First-principles data

At the DFT-PBE level, InGa2PAs2(100) surface (#44) (thickness t = 4.0 Å) shows an electron affinity of 3.6 eV. According to DFT-PBEsol, an iron-on-nickel substitution (site 3 of 3) in NiCu (#187) (6.67% Fe doping) (remark: doubtful) has a change in volume per atom of 0.524 %.